Simulation summary

non-crystalline HfO₂ carrying 6.7 fluorine atoms per nm² of surface, surface Hf atom (bonded to 3 O and 3 F; 2.7 Å below the adsorbate-free surface's top heavy atom) beside intact adsorbed H2O2, areal coverage of 0.84 per square nanometer / r2SCAN ΔSCF on r2SCAN+rVV10 geometries (remark: its lab check passed, but had no case like this; one small patch, and a learned potential made the glass; the surface is metastable, as it has a lower form; a bond of the surface opens; less sure for a transition metal in a compound) / Hf 4f7/2 binding energy shift relative to the substrate peak 0.87 eV / initial-state term of ΔEB(Hf 4f7/2) relative to the substrate line 0.62 eV / ΔBE_final(Hf 4f7/2) vs. substrate peak 0.25 eV